DFT results

Formula	Space group	Case	Method	Average outward movement of the atoms coordinating the defect site [Å]	Largest atomic shift in the host crystal [Å]
1T-titanium diselenide	#164	neutral vacant titanium site (Vac_Ti), 27-atom simulation cell	PBE+D3(BJ)	0.003	0.042
monoclinic Sn2Si4C5Ge	#8	neutral vacant carbon site (Vac_C) (site 4 of 5), 36-atom simulation cell	r²SCAN	-0.264	1.009
rhombohedral ordered Hf0.5Zr0.5C	#166	neutral vacant carbon site (Vac_C), 28-atom simulation cell	GGA-PBE	0.087	0.089
tetragonal La2NiZnSb4	#115	neutral antimony antisite on the nickel site (Sb_Ni), 32-atom simulation cell	GGA-PBE	0.310	0.317
monoclinic YSc2Al3N6	#8	neutral vacant aluminum site (Vac_Al) (6-fold site), 24-atom simulation cell	GGA-PBE	0.191	0.677
monoclinic ordered Ge0.75Si0.25O2	#5	neutral vacant oxygen site (Vac_O) (site 4 of 4), 24-atom simulation cell	GGA-PBE	-0.284	0.371
rhombohedral Ti3W3Sb2	#155	neutral vacant antimony site (Vac_Sb), 32-atom simulation cell	GGA-PBEsol	-0.061	0.234
orthorhombic ordered Hf0.25Zr0.25Ti0.5N	#25	neutral vacant hafnium site (Vac_Hf), 32-atom simulation cell	GGA-PBEsol	0.080	0.090
rhombohedral germanium monosulfide	#160	neutral vacant germanium site (Vac_Ge), 32-atom simulation cell	GGA-PBEsol	0.030	0.107
In3NAs2	P3m1	neutral N-on-As antisite (site 2 of 2), 24-atom cell	DFT-LDA	-0.331	0.337
trigonal ordered W0.5Mo0.5N	#156	neutral vacant molybdenum site (Vac_Mo) (site 2 of 2), 32-atom simulation cell	GGA-PBE	0.000	0.108
magnesite (MgCO3)	R-3c	neutral O vacancy, 30-atom cell	GGA-PBEsol	-0.179	0.180
BaZrO3	I4/mcm	neutral O vacancy (site 1 of 2), 30-atom cell	GGA-PBE	0.039	0.041
monoclinic ordered Ta0.5Nb0.5AsO5	#6	neutral vacant oxygen site (Vac_O) (site 1 of 10), 28-atom simulation cell	GGA-PBE	0.223	1.647
orthorhombic ordered MoS1.5Se0.5	#31	neutral vacant sulfur site (Vac_S) (site 3 of 3), 24-atom simulation cell	PBE+D3(BJ)	-0.026	0.055
rhombohedral ordered CdS0.5Se0.5	#166	neutral sulfur antisite on the selenium site (S_Se), 28-atom simulation cell	GGA-PBEsol	-0.071	0.072
ε-hafnium dihydride	#139	neutral vacant hydrogen site (Vac_H), 48-atom simulation cell	r²SCAN	-0.034	0.050
delta-titanium nitride	-	neutral vacant titanium site (Vac_Ti), 32-atom simulation cell	GGA-PBEsol	0.035	0.058
rutile manganese(II) fluoride	-	neutral vacant manganese site (Vac_Mn), 24-atom simulation cell	GGA-PBE	0.261	0.349
trigonal ordered GaSe0.25S0.75	#156	neutral vacant sulfur site (Vac_S) (site 2 of 3), -0.8% biaxial strain in the (0001) plane, 32-atom supercell	rev-vdW-DF2	-0.162	0.164
orthorhombic ordered Ge0.25Si0.75O2	#65	neutral vacant silicon site (Vac_Si) (site 1 of 2), 24-atom simulation cell	GGA-PBE	0.125	0.173
rhombohedral ordered In0.4Ga0.4Al0.2N	#160	neutral vacant gallium site (Vac_Ga) (site 2 of 2), 40-atom simulation cell	DFT-LDA	0.122	0.138
cubic MnGa4	#229	neutral vacant manganese site (Vac_Mn), 30-atom simulation cell	GGA-PBE	-0.099	0.112
trigonal MgSn2Br6	#162	neutral vacant tin site (Vac_Sn), 27-atom simulation cell	GGA-PBEsol	-0.039	0.475